{"formula": "gas-phase dissociative ionization e⁻ + Ru(NH2)(hfac)(CO)2 → Ru(NH2)(CO)2 + hfac⁺ (rearranged) + 2 e⁻", "case": "hfac: hexafluoroacetylacetonato", "xc": "r²SCAN-D4//ωB97X-D3(BJ)", "remark": "not checked against measurements", "0 K thermochemical threshold energy [eV]": 13.77}
{"formula": "β-Ga2O3", "sg": "C2/m", "case": "K substitutional on Ga (K_Ga), charge +2, spin 2, on the Ga site with 4 O at a mean 1.84 Å, about C1 symmetry, nucleus: O with 2 Ga at 1.97 to 1.99 Å and 1 K at 2.23 Å, with the most spin", "xc": "HSE06 hybrid DFT", "remark": "a lower, rearranged state exists; the ground state is unsure", "¹⁷O hyperfine coupling (Axx + Ayy + Azz)/3 [MHz]": -12.4, "axial component of the ¹⁷O hyperfine tensor, (A∥ − A_iso)/2 [MHz]": -32.7, "¹⁷O CQ [MHz]": -13.7, "quadrupolar asymmetry parameter ηQ": 0.31, "spin density integrated over the atom's Voronoi cell [electrons]": 0.857, "atomic s spin population ρs (PAW sphere) [electrons]": 0.012}
{"formula": "a-InGaZnO4 model prepared by cooling at 270 K/ps", "case": "Ga atom (bonded to 4 O; 3.21 Å from the defect) at an O vacancy with one H 3.6 Å away (charge -1; as H on metal; the missing O was bonded to 2 In and 1 Ga; the metals nearest to the vacant site are Zn at 1.5 Å, In at 1.9 Å, Zn at 2.1 Å, Zn at 2.6 Å and Ga at 3.0 Å)", "xc": "r2SCAN meta-GGA", "remark": "such values missed their lab check; a learned potential made the glass; metals trap two of the electrons, and in HSE06 such forms are almost never as stable as charge +1; includes a lasting rearrangement of the glass", "⁷¹Ga quadrupole coupling constant (C_Q) [MHz]": 20.4, "ηQ": 0.73}
{"formula": "reaction TiCpCl3* → TiCl3* + (Cp)* on Si-terminated C54-TiSi2(111) precovered with 3.3 (Cp) per nm²", "case": "surface cell area 1.82 nm²", "xc": "rev-vdW-DF2", "remark": "this method missed its lab check on clean surfaces' barriers; only an estimate, as no saddle converged", "activation energy from the adsorbed reactant [eV]": 2.62, "transition-state energy relative to the gas-phase reactant [eV]": 1.98}
{"formula": "bare Pt(111)", "case": "C atom (in C9H15Pt; bonded to 3 H and Pt; 5.8 Å above the adsorbate-free surface's top heavy atom; one of 2 alike) of the adsorbed product of the step Pt(MeCp)Me3 → C9H15Pt* + H* (Pt(MeCp)Me3 dissociates at a C-H bond of the ring's methyl), coverage 0.94 per nm²", "xc": "RPBE ΔSCF on r²SCAN+rVV10 geometries", "remark": "not checked against measurements; the program warned about the relaxation's electronic state; the product may have lower forms; a charge-transfer final state, so the main line may lie higher", "C 1s BE shift (adsorbate-free surface WF added, ref. C bonded to 3 H and Pt in MeCpPtMe3 gas) [eV]": 0.19}
{"formula": "an O vacancy near the interface of SiO2 on Si0.5Ge0.5(001) strained to Si", "case": "0.9 Å into the Si0.5Ge0.5 from interface 1, total charge 0, reaction: Si-Si + HF → Si-F + H-Si", "xc": "RPBE", "remark": "one path at one site in one model; the reactants have a lower arrangement; not checked against measurements", "forward activation energy [eV]": 0.78, "ΔE_rxn [eV]": -1.26}
{"formula": "amorphous InGaO_x (In/Ga = 1/2)", "case": "Ga atom (bonded to 5 O; 2.55 Å from the defect) at an O vacancy holding two H (charge +2; as one H on metal and a hydroxyl; the missing O was bonded to 3 Ga; nearest metals Ga at 2.0 Å, Ga at 2.1 Å, Ga at 2.3 Å, Ga at 2.8 Å and Ga at 3.1 Å)", "xc": "r2SCAN meta-GGA", "remark": "not checked against measurements; a learned potential made the glass; without the cell's charged background, about 0.2 eV higher per unit of positive charge; with the core hole its sign may differ", "initial-state Ga 1s core-level shift (CLS) from the mean Ga binding energy in the defect-free film [eV]": 0.32, "initial-state Ga 1s core-level binding energy shift relative to the same atom in the defect-free structure [eV]": 0.21}
{"formula": "ZnO (zinc oxide)", "case": "defect pair of a N substitutional on O and a Zn vacancy defect (N_O–Vac_Zn), total magnetic moment 2 μB for q = +1 and 1 μB for q = 0, metastable configuration at q = +1", "xc": "DD-r²SCAN", "remark": "one charge is never the lowest (negative U)", "mass-weighted structural difference ΔQ = (Σ mi ΔR_i²)^½ between charge states +1 and 0 [amu^½ Å]": 3.41, "largest single-atom relaxation between charge states +1 and 0 [Å]": 0.20}
{"formula": "amorphous GaZnO_x (Ga/Zn = 2/1)", "case": "O atom (neighbours Ga at 1.90 Å (which has 4 O), Ga at 1.94 Å (4 O), Zn at 2.00 Å (4 O); 1.95 Å from the defect) at an O vacancy (charge +2; the missing O was bonded to 2 Ga and 1 Zn; nearest metals Zn at 1.8 Å, Ga at 2.1 Å, Ga at 2.6 Å, Zn at 3.0 Å and Ga at 3.3 Å)", "xc": "r²SCAN with half a core hole", "remark": "such values missed their lab check; a learned potential made the glass", "O K-edge absorption onset shift relative to the same atom without the defect [eV]": 0.09, "O K-edge XAS centroid shift vs. the same atom in the defect-free structure [eV]": 0.15}
{"formula": "initially bare β-Si3N4(10-10) surface after substitution of 3 Br for each of 4.5 N atoms per nm²", "case": "reaction N(surface) + 3/2 Br2(g) → 3 Br(surface) + 1/2 N2(g), 1.32 nm² surface cell", "xc": "rev-vdW-DF2//r²SCAN+rVV10", "remark": "not checked against measurements; a rebuilt layer, which a real surface needn't reach", "avg. reaction energy, zero to current coverage [eV]": -3.98}
{"formula": "amorphous In-Zn oxide (In:Zn = 1:5)", "case": "O atom (bonded to 1 In and 3 Zn; 3.52 Å from the defect) at interstitial H (charge -1; as a hydroxyl; nearest metals Zn at 2.5 Å, Zn at 2.5 Å, Zn at 2.5 Å, Zn at 2.6 Å and Zn at 3.1 Å)", "xc": "HSE06 on r²SCAN geometries", "remark": "such values missed their lab check; a learned potential made the glass; it may ionize in a larger cell; metals trap two of the electrons, and in HSE06 such forms are almost never as stable as charge +1", "¹⁷O quadrupole coupling constant (C_Q) [MHz]": 3.18}
{"formula": "wurtzite AlN", "sg": "P63mc", "case": "Mn on Al's site, charge +1, spin 3/2, about Cs symmetry, nucleus: Al with 4 N at 1.87 to 1.95 Å, 3.08 Å from the atom with the most spin", "xc": "r²SCAN on HSE06 geometries", "remark": "the isotropic part lacks core polarization", "isotropic component of the aluminum-27 hyperfine interaction [MHz]": 5.48, "²⁷Al dipolar hyperfine coupling b (A∥ = a_iso + 2b) [MHz]": 0.86}